We ran HSE06 hybrid DFT on oxygen vacancy (V_O) in the vicinity of the SiO₂/Si(001) interface (0.0 Å into the Si from interface 1, total charge 0, reaction: among the atoms of Si-Si + HCl, a step that breaks Si-Si and Cl-H and forms Si-H, Si-H and Si-Cl) (remark: one path at one site in one model; not checked against measurements) and found that its E_IS − E(site⁰) − E(HCl, gas) is 0.95 eV and its ΔE_FS vs. neutral site + HCl(g) is 1.58 eV.